First-principles data

1. initially bare Cu₂O(111), after replacing 0.8 O per nm² by 2 Cl each, removal of one surface atom as CuCl(g), surface area of 1.24 nm² per cell: HSE06//r2SCAN+rVV10 (remark: not checked against measurements; a rebuilt layer, which a real surface needn't reach; an upper bound) removal energy of the most easily removed site found, with surface species providing any ligands 2.80 eV